Simulation summary

When Te2Se in P63mc (at 1.5 GPa) is calculated with HSE06+D3(BJ), the computed smallest direct gap is 0.656 eV.
We ran DFT (PBEsol) on trigonal Be$_{6}$S$_{5}$O in P31m (-0.8% (0001) biaxial strain) and found that its lowest optical phonon at the zone centre (negative if imaginary) is 170.6 cm⁻¹, its mean electronic relative permittivity is 5.373, its long-wavelength refractive index (mean over directions) is 2.318 and its birefringence (extraordinary less ordinary index) is 0.026.
We ran MACE-MPA-0 (machine-learned potential) on tetragonal Mo$_{2}$AlSb$_{3}$ in P$\bar{4}$m2 and found that its volume is 19 Å³/atom.
We ran LC-ωPBE on rhombohedral Sr$_{2}$STe in R$\bar{3}$m (at the lattice parameters of Ca$_{2}$STe) and found that its computed band gap is 6.4 eV.